Calculated properties

According to HSE06+D3, SbCl5 (P63/mmc) (at 1.5 GPa) has a change in volume of -13.23 %.